Simulation summary

[SCAN0] Sn2As2Te5 (P-3m1), P substituting for As, 7.14% P (remark: doubtful: the k-mesh, or the interpolation on it, may be too coarse): calculated max. energy gap near E_F = 0.962 eV, calculated energy separation between the highest filled and lowest empty states = 0.962 eV
[LDA] orthorhombic Nb₂IrPdSi₂ (Pmc2₁, #26), As replacing Si (As_Si) (site 1 of 2), sublattice concentration 1/8: density of states within about 0.4 eV of the Fermi energy = 0.543 states/eV per atom
[optB86b-vdW] triclinic Ni₅Sb₂ (P1̄, #2), Bi replacing Sb (Bi_Sb) (10-fold site), sublattice concentration 1/8: density of states within about 0.4 eV of the Fermi energy = 0.770 states/eV per atom
[r2SCAN+rVV10] tetragonal Ti₃Ru₂Cu (P4/mmm, #123), Au replacing Cu (Au_Cu), sublattice concentration 1/4: density of states within about 0.4 eV of the Fermi energy = 0.602 states/eV per atom
[HSE] In2PBi (I-42d), (110) surface, 6.7 Å film (remark: doubtful: it includes the strain energy of another functional's geometry): surface energy = 0.46 J/m²
[HSE] Nb5AlSn2 (I4/mcm) (remark: doubtful: it includes the strain energy of another functional's geometry): ΔE_f = -0.33 eV atom⁻¹
[HSE] Li2RaGeTe2Se2 (Fmm2): cell volume per atom = 29.9 Å³/atom
[PBEsol+DMFT] cubic Cs₂TlMnCl₆ (110) surface (Fm3̄m, #225), film thickness 11.2 Å: maximum dynamically screened moment of a d shell in the paramagnetic state = 4.810 μ_B, maximum equal-time d-shell moment = 4.829 μ_B
[GGA-PBEsol] trigonal CoPt₂Ni₃ (101̄0) surface (P3̄m1, #164), film thickness 9.1 Å: surface energy = 2.20 J/m²
[SevenNet-l3i5 (machine-learned potential)] trigonal Cd₂OS (P3m1, #156), neutral O vacancy (V_O), 36-atom host supercell, chemical potentials taken from the elemental phases: E_form = 2.51 eV
[r2SCAN+D3(BJ)] trigonal HgAlSCl (P3m1, #156), Au replacing Hg (Au_Hg), sublattice concentration 1/9: calculated energy separation between the highest filled and lowest empty states = 0.000 eV
[HSE] monoclinic Ni₅Pd₃B₄ (Cm, #8): density of states within about 0.4 eV of the Fermi energy = 0.287 states/eV per atom
[r²SCAN] La3Cu (P4/mmm), (110) surface, 12.8 Å film: surface energy = 0.74 J/m²
[GGA-PBEsol] RbAlC2O6 (R-3), Ge substituting for Al, 1 in 4: net spin magnetic moment per cell = 1 μ_B, largest atomic spin magnetic moment = 0.259 μ_B
[r²SCAN] trigonal RhNi₂Te₆ (101̄0) surface (P3̄1m, #162), film thickness 17.5 Å: mean nearest-neighbour distance = 2.522 Å, film thickness measured between the outermost atomic centers = 15.33 Å, shortest interatomic contact = 2.444 Å
[HSE06+D3] Bi2Sb4SeTe8 (Cm): mean spacing of neighbouring layers = 10.28 Å
[HSE] monoclinic Li₈Pb₃ (C2/m, #12) (remark: doubtful: it includes the strain energy of another functional's geometry): ΔE_f = -0.38 eV atom⁻¹
[r²SCAN] rhombohedral SrCa₂Zn₂Si₂ (112̄0) surface (R3̄m, #166), film thickness 10.4 Å: surface energy = 0.97 J/m²
[EAM (force field)] tetragonal Fe₄Co₃PtNi₂ (110) surface (P4mm, #99), film thickness 8.0 Å: surface energy = 1.91 J/m²
[r2SCAN+D3(BJ)] monoclinic Y₃SnTe₂ (C2/c, #15), I replacing Te (I_Te) (site 2 of 2), sublattice concentration 1/12: substitution energy = 1.12 eV
[r2SCAN+D3(BJ)] In3GaSe4 (Pm): cell volume per atom = 28.2 Å³/atom
[mBEEF] tetragonal ordered Cs₀.₅Rb₀.₅BrF (I4mm, #107), Ba replacing Rb (Ba_Rb), sublattice concentration 1/5: net spin magnetic moment per cell = 0.999 μ_B, largest atomic spin magnetic moment = 0.402 μ_B
[MACE-MPA-0 (machine-learned potential)] monoclinic Hf₂TiCrC₄ (010) surface (C2/m, #12), film thickness 4.7 Å: surface energy = 2.97 J/m²
[GGA-PBEsol] tetragonal CoPdP (100) surface (P4/nmm, #129), film thickness 7.1 Å (remark: doubtful): density of states within about 0.2 eV of the Fermi energy = 0.605 states/eV per atom
[HSE] tetragonal MoSi₇C₈ (I4̄m2, #119), Ga replacing Si (Ga_Si) (site 2 of 2), sublattice concentration 1/14: substitution energy = 1.30 eV
[LDA] monoclinic MgCuSTe (Cc, #9) (remark: doubtful: it includes the strain energy of another functional's geometry): excess enthalpy over a mechanical mixture of I4̄2d Cu₂STe and I4̄2d Mg₂STe = 81.65 meV atom⁻¹
[LDA] Ga2PAs (Pmc21), neutral P vacancy (site 1 of 2), 32-atom cell (remark: doubtful): net spin magnetic moment per cell = 0.060 μ_B, largest atomic spin magnetic moment = 0.006 μ_B
[HSE] Ca₂MnBr₆, neutral Mn antisite on the Ca site (Mn_Ca) in a sheet, 27-atom supercell: calculated max. energy gap near E_F = 4.752 eV, calculated energy separation between the highest filled and lowest empty states = 4.752 eV, net spin magnetic moment per cell = 20 μ_B, largest atomic spin magnetic moment = 4.691 μ_B
[SCAN] tetragonal Au₈Sn (I4/mmm, #139): density of states within about 0.4 eV of the Fermi energy = 0.322 states/eV per atom
[GGA-PBEsol] La2CoSi (R3m), (11-20) surface, 10.1 Å film: surface energy = 1.06 J/m²
[r2SCAN+SOC] tetragonal Ga₇As₆Sb (I4̄m2, #119): calculated max. energy gap near E_F = 0.492 eV, calculated energy separation between the highest filled and lowest empty states = 0.492 eV
[revTPSS] orthorhombic AuGaS₂ (Ibam, #72): orientationally averaged effective hole mass (harmonic average) = 0.261 m0